orthorhombic Y₂Mn₂CoNiGe₄ [C222, #21] | MACE-MPA-0 (machine-learned potential) | lowest zone-center optical phonon frequency (negative if imaginary): 54.10 cm^-1
RuAl5 [P-3m1] | PET-OMat-S (machine-learned potential) | formation energy from the elements: -0.15 eV per atom
triclinic ZnGaAlSe₃Te [P1, #1] | WC | directionally averaged hole effective mass (harmonic mean): 0.308 m_0
rhombohedral LiIn₂NbO₆ [R3, #146] | r2SCAN | V/N: 12.1 Å³ per atom